formula & case & method & remark & removal energy (at the easiest site found, with any ligands taken from the surface) [eV] \\
\hline
I/Si(100), coverage 1.7 I nm⁻², adsorbed on the clean p(2×2) buckled-dimer reconstruction & removal of one surface atom as SiI(g), cell area 1.18 nm² & RPBE//r²SCAN+rVV10 & not checked against measurements; an upper bound & 4.88 \\
initially unpassivated 4H-SiC(11-20) with 18.6 nm⁻² adsorbed H & removal of one surface atom as SiH3(g), cell area 1.07 nm² & HSE06//r²SCAN+rVV10 & not checked against measurements; a rebuilt layer, which a real surface needn't reach; an upper bound & 2.86 \\
C(100)-(2×1):H diamond, one H per dimer atom, loaded with 4.0 adsorbed HF per nm² & removal of one surface atom as CH2(g), cell area 1.01 nm² & HSE06//r²SCAN+rVV10 & not checked against measurements; a rebuilt layer, which a real surface needn't reach; an upper bound & 6.23 \\
AlN(0001), with NH2 on three in four of the top Al atoms and NH3 on the rest, after adsorbing 6.0 HCl per nm² & removal of one surface atom as AlCl3(g), 1.00 nm² cell & r²SCAN+rVV10 & not checked against measurements; an upper bound; the polar slab has an unscreened field & 7.12 \\
hydroxyl-terminated MgO(111) slab (13.1 bridging OH/nm²) that has adsorbed 2.2 HCl/nm² & removal of one surface atom as MgCl2(g), cell area 0.92 nm² & r²SCAN+rVV10 & not checked against measurements; an upper bound & 5.04 \\
rearranged configuration of clean monoclinic ZrO$_2$(001) after Br-for-O substitution (2.8 O nm⁻², 2 Br per O) & removal of one surface atom as ZrBr4(g), cell area 1.07 nm² & r²SCAN+rVV10 & not checked against measurements; a rebuilt layer, which a real surface needn't reach; an upper bound & 4.30 \\
initially bare tetragonal SrTiO3(001), TiO2-ended, after adsorbing 5.0 HF per nm² & removal of one surface atom as H2O(g), 1.21 nm² cell & rev-vdW-DF2//r²SCAN+rVV10 & not checked against measurements; a rebuilt layer, which a real surface needn't reach; an upper bound & 1.23 \\
Ge(111) terminated with 1 ML H (one per top Ge atom) and carrying an extra 3.2 H/nm² & removal of one surface atom as GeH4(g), cell area 1.25 nm² & r²SCAN+rVV10 & not checked against measurements; a rebuilt layer, which a real surface needn't reach; an upper bound & 1.55 \\
initially clean Au(111) after adsorption of 10.3 F atoms per nm² & removal of one surface atom as AuF(g), cell area 0.87 nm² & r²SCAN+rVV10 & not checked against measurements; a rebuilt layer, which a real surface needn't reach; an upper bound & 3.20 \\
reconstructed fluorinated wurtzite ZnO(10-10) surface bearing F, after adsorption of 4.5 HF molecules per nm² & removal of one surface atom as H2O(g), cell area 1.34 nm² & RPBE//r²SCAN+rVV10 & not checked against measurements; a rebuilt layer, which a real surface needn't reach; an upper bound & 1.14 \\
clean (110) surface of GaAs following HCl adsorption to a coverage of 2.2 molecules/nm² & removal of one surface atom as GaCl3(g), cell area 1.35 nm² & r²SCAN+rVV10 & not checked against measurements; an upper bound & 3.37 \\
initially bare cubic TaN(100), after adsorbing 15.6 H per nm² & removal of one surface atom as Ta(g), 0.77 nm² cell & r²SCAN+rVV10 & not checked against measurements; a rebuilt layer, which a real surface needn't reach; an upper bound; its electronic state is in doubt; r2SCAN+rVV10's magnetism here may be an artefact; the slab may be too thin; the starting surface has a lower form & 9.96 \\
HBr/hexagonal La$_2$O$_3$(0001) at 1.7 HBr nm⁻², from the clean surface & removal of one surface atom as H2O(g), cell area 1.20 nm² & RPBE//r²SCAN+rVV10 & not checked against measurements; an upper bound & 0.95 \\
pristine monoclinic HfO$_2$(-111) slab after adding 5.3 HCl per nm² as adsorbate & removal of one surface atom as H2O(g), cell area 1.31 nm² & r²SCAN+rVV10 & not checked against measurements; a rebuilt layer, which a real surface needn't reach; an upper bound & 1.48 \\
initially clean Nb(110) after adsorption of 4.3 Br atoms per nm² & removal of one surface atom as Nb(g), cell area 0.92 nm² & r²SCAN+rVV10 & not checked against measurements; an upper bound & 8.04 \\